Formula	System	Method	Remark	Result
reaction Al(EtCp)(CH3)2* → Al(EtCp)(CH3)* + CH3* on Al-terminated NiAl(100)	-	optB88-vdW//rev-vdW-DF2	the same calculation in rev-vdW-DF2 missed its lab check; an adsorbate's ring lies on the surface, and has nearly left its metal	activation barrier from the adsorbed reactant 0.48 eV
the reaction SiF3N(CH3)2* → SiF2N(CH3)2* + F* on Ni/Si-terminated NiSi(010) (axes b < a < c)	-	RPBE//rev-vdW-DF2	the reactant is unbound in this method, so this means little	activation barrier from the adsorbed reactant 0.59 eV
reaction Si2H6* → 2 SiH3* on Ru/Si-terminated CsCl-type RuSi(110) precovered with 6.2 CO per nm²	cell cross-section 0.97 nm^2	optB88-vdW//rev-vdW-DF2	the same calculation in rev-vdW-DF2 missed its lab check on clean surfaces' barriers; an adsorbate has partly split; an adsorbed state may be short-lived; it may split as it lands	activation barrier from the adsorbed reactant 0.59 eV
the reaction MoOCl4* → MoOCl3* + Cl* on Mo(321) precovered with 7.2 CH3 per nm²	1.11 nm² cell	optB88-vdW//rev-vdW-DF2	the same calculation in rev-vdW-DF2 missed its lab check on clean surfaces' barriers; the layer rearranges into a higher form than its reference, and a lower one may exist; the saddle has no imaginary mode on a rigid slab; the search may have missed a lower arrangement of the layer	activation barrier from the adsorbed reactant 0.28 eV
reaction Cu(hfac)(cod)* → Cu(CF3C(O)CC(CF3)O)(cod)* + H* on Al-terminated θ-CuAl2(001) precovered with 1.6 hfac per nm²	1.83 nm² cell, cod: 1,5-cyclooctadiene, hfac: hexafluoroacetylacetonate	RPBE//rev-vdW-DF2	the surface itself rearranges; the layer rearranges into a higher form than its reference, and a lower one may exist; an adsorbed state may be short-lived; it may split as it lands; the reactant is unbound in this method, so this means little	activation barrier from the adsorbed reactant 2.38 eV
reaction Ru(Me-amd)2(CO)2* → Ru(Me-amd)2(CO)* + CO* on Ru(10-15) precovered with 11.8 H per nm²	1.69 nm² cell, Me-amd: N,N'-dimethylacetamidinate	RPBE//rev-vdW-DF2	an adsorbed state may be short-lived; DFT didn't follow the whole path	activation barrier from the adsorbed reactant 0.42 eV
HCOOH* dissociation to COOH* and H* on the Rh(111) surface at a Cp precoverage of 1.3 nm⁻²	cell cross-section 1.57 nm^2	rev-vdW-DF2	this method missed its lab check on clean surfaces' barriers	activation barrier from the adsorbed reactant 0.32 eV; reverse activation barrier from the separately adsorbed products 1.05 eV
reaction NiCp(NO)* → Ni(NO)* + (Cp)* on Si-terminated NiSi2(111) precovered with 2.6 N(CH3)2 per nm²	cell cross-section 1.15 nm^2	RPBE//rev-vdW-DF2	the reactant is unbound in this method, so this means little	activation barrier from the adsorbed reactant 0.49 eV
elementary step AlH(CH3)2Cl* + * → AlH(CH3)Cl* + CH3* on Al-terminated Ni2Al3(10-11)	-	rev-vdW-DF2	this method missed its lab check	activation barrier from the adsorbed reactant 0.29 eV
reaction SiH4* → SiH3* + H* on Si-terminated IrSi(011) (axes b < a < c) precovered with 4.4 PF3 per nm²	cell cross-section 1.57 nm^2	RPBE//rev-vdW-DF2	the saddle is mainly another motion than the bond's breaking; the reactant is unbound in this method, so this means little	activation barrier from the adsorbed reactant 0.59 eV
the reaction H2* → 2 H* on Al-terminated RuAl(100) precovered with 3.7 N(CH3)2 per nm²	1.07 nm² cell	RPBE//rev-vdW-DF2	the layer rearranges into a lower form than its reference; the layer has a lower arrangement that the search missed; counts from the reactant's rearranged layer	activation barrier from the adsorbed reactant 1.11 eV
WO2F2* dissociation into WO2F* and F* on the Si-terminated (112) surface of tetragonal WSi2 with 4.8 preadsorbed O atoms per nm²	cell cross-section 1.24 nm^2	optB88-vdW//rev-vdW-DF2	the same calculation in rev-vdW-DF2 missed its lab check on clean surfaces' barriers; the surface itself rearranges; the barrier may be too high, as the path starts above the reactants' lowest state; the saddle has no imaginary mode on a rigid slab	activation barrier from the adsorbed reactant 0.43 eV; reverse activation barrier from the separately adsorbed products 0.98 eV
the reaction CH3NCH2* → CH3NCH* + H* on Pt(111)	-	optB88-vdW//rev-vdW-DF2	the same calculation in rev-vdW-DF2 missed its lab check	activation barrier from the adsorbed reactant 0.65 eV; energy of the transition state relative to the gas-phase reactant -0.90 eV
reaction Ir(CH2CHCHCH2)(Cp)* → Ir(cyclo[CCHCHCHCH])(CH2CHCHCH2)* + H* on Ir(111) precovered with 7.4 O per nm²	cell cross-section 1.61 nm^2	optB88-vdW//rev-vdW-DF2	the same calculation in rev-vdW-DF2 missed its lab check on clean surfaces' barriers	activation barrier from the adsorbed reactant 0.45 eV; energy of the transition state less that on the clean surface, both relative to the gas -0.27 eV
reaction Ti(CH3)Cl3* → Ti(CH3)Cl2* + Cl* on Al-terminated γ-TiAl(110) precovered with 8.8 Cl per nm²	cell cross-section 1.37 nm^2	rev-vdW-DF2	this method missed its lab check on clean surfaces' barriers; the surface itself rearranges; the layer rearranges into a lower form than its reference; an adsorbed state may be short-lived; counts from the reactant's rearranged layer; the top may be too high, as its layer is in a higher form than the reactant's; the search may have missed a lower arrangement of the layer; may include a further rebuilding of the surface; the layer is metastable; only an estimate, as no saddle converged	activation barrier from the adsorbed reactant 2.66 eV
Mo(N(CH3)2)4(NH3)* → Mo(N(CH3)2)4(NH2)* + H* over Mo/N-terminated β-Mo2N(001)	-	optB88-vdW//rev-vdW-DF2	the same calculation in rev-vdW-DF2 missed its lab check; the barrier may be far too high, as the path may not begin at the reactant's lowest pose; only an estimate, as no saddle converged	activation barrier from the adsorbed reactant 0.48 eV
AlH2I* → AlH2* + I* step on Al-terminated D0₂₃-ZrAl3(110)	-	r²SCAN+rVV10//rev-vdW-DF2	the same calculation in rev-vdW-DF2 missed its lab check	activation barrier from the adsorbed reactant 0.19 eV; energy of the transition state relative to the gas-phase reactant -2.36 eV
TiCl4* → TiCl3* + Cl* on Si-terminated C54-TiSi2(111) with preadsorbed N(CH3)2 at 3.7 nm⁻²	cell cross-section 1.36 nm^2	optB88-vdW//rev-vdW-DF2	the same calculation in rev-vdW-DF2 missed its lab check on clean surfaces' barriers; the surface itself rearranges; the layer rearranges into a higher form than its reference, and a lower one may exist	activation barrier from the adsorbed reactant 1.25 eV; energy of the transition state relative to the gas-phase reactant 0.38 eV
MoSi2(10-11) surface reaction SiH3CH3* → SiH2CH3* + H* (hexagonal crystal structure, Si-terminated slab)	-	rev-vdW-DF2	this method missed its lab check	activation barrier from the adsorbed reactant 0.49 eV; energy of the transition state relative to the gas-phase reactant 0.15 eV
dissociation of adsorbed MoOI into MoO* and I* on Si-terminated Mo5Si3(110)	-	optB88-vdW//rev-vdW-DF2	the same calculation in rev-vdW-DF2 missed its lab check	activation barrier from the adsorbed reactant 1.52 eV
reaction Sc(MeCp)3* → Sc(cyclo[C(CH2)CHCHCHCH])(MeCp)2* + H* on Al/Sc-terminated Al3Sc(111) precovered with 15.3 Al per nm²	cell cross-section 2.03 nm^2	optB88-vdW//rev-vdW-DF2	the same calculation in rev-vdW-DF2 missed its lab check on clean surfaces' barriers; the surface itself rearranges	activation barrier from the adsorbed reactant 1.08 eV; energy of the transition state relative to the gas-phase reactant -0.61 eV
the reaction Si2H6* → 2 SiH3* on Si-terminated CoSi2(111) precovered with 3.4 acac per nm²	1.49 nm² cell, acac: acetylacetonate	rev-vdW-DF2	this method missed its lab check on clean surfaces' barriers; the layer has a lower arrangement that the search missed; the barrier may be too high, as the path starts above the reactants' lowest state; the surface itself rearranges; the layer rearranges into a higher form than its reference, and a lower one may exist; the barrier may be too low, as DFT didn't follow the whole path	activation barrier from the adsorbed reactant 1.70 eV; energy of the transition state relative to the gas-phase reactant 1.43 eV
AlH(CH3)2* dissociation to AlH(CH3)* and CH3* on Al–Rh-terminated RhAl(110) with an adlayer of 15.8 Al atoms nm⁻²	cell cross-section 1.01 nm^2	r²SCAN+rVV10//rev-vdW-DF2	the same calculation in rev-vdW-DF2 missed its lab check on clean surfaces' barriers; the surface itself rearranges	activation barrier from the adsorbed reactant 0.17 eV; energy of the transition state relative to the gas-phase reactant -1.37 eV
surface reaction CF2C(O)CC(CF2)O* → CF2C(O)CC(CF)O* + F* over η2-CuAl(001) (Al/Cu termination, b < c < a setting)	-	optB88-vdW//rev-vdW-DF2	the same calculation in rev-vdW-DF2 missed its lab check; the saddle has no imaginary mode on a rigid slab	activation barrier from the adsorbed reactant 0.20 eV